Calculated properties

Compound; Space group; Case; expt.; Functional; Remark; Result
FeMoO4; I41md, no. 109; -; FeMoO4 (β (MnMoO4 type, monoclinic), C2/m): density 4.368 g/cm³ (X-ray density); r²SCAN+U; -; "density 5.47 g/cm³; energy above competing phases 64 meV/atom"
cubic Laves phase YCo2; -; -; -; r2SCAN; -; "density 7.44 g/cm³; cohesive energy 4.61 eV/atom; states at Fermi level 1.054 per eV per atom"
Ca2ScVO6; P21/c, no. 14; -; -; r2SCAN; -; "density 3.97 g/cm³; energy above competing phases 59 meV/atom; cohesive energy 6.23 eV/atom"
NaScCl3; Fddd, no. 70; -; -; r2SCAN; -; volume 23.4 Å³/atom
Li2Fe(SO4)2; P-3, no. 147; -; -; r²SCAN+U; the magnetic order is undecided; net magnetic moment 0.31 μB/atom
SrCaBr4; P2/m; -; -; optB86b-vdW; -; formation energy -2.12 eV/atom
KZn2PS; I4mm, no. 107; gap: G0W0, wavelength: 589, thickness: 500; -; an independent-particle absorption spectrum (r²SCAN, shifted to G0W0's gap); -; "computed height of the onset of absorption above the band gap 0.09 eV; refractive index at 589 nm 2.49; birefringence at 589 nm 0.166"
MnSb4; P21/c; -; -; r²SCAN+rVV10; -; formation energy -0.01 eV/atom
Gd2Mo2O7; I41/a, no. 88; -; -; r²SCAN+U; -; "density 7.35 g/cm³; energy above competing phases -30 meV/atom"
RbKMo2F6; I422; -; -; r²SCAN+U; -; computed least direct gap 2.21 eV
Li2EuSb2; P4/nmm; -; -; PBE; -; volume 24.0 Å³/atom
Be2BO2N; P3m1, no. 156; -; -; PBE; -; bulk modulus 258 GPa
ordered Ga0.25Al0.75N; Pmn21, no. 31; -; -; r2SCAN; -; volume 10.6 Å³/atom
BaLu2ZnO5; Imm2, no. 44; -; -; HSE06; -; computed band gap 4.36 eV
FrAcSeBr2; Pnma; -; -; r²SCAN+rVV10; -; formation energy -2.17 eV/atom
AgAlTe2; I-42d; -; -; r²SCAN+rVV10; -; bulk modulus 50 GPa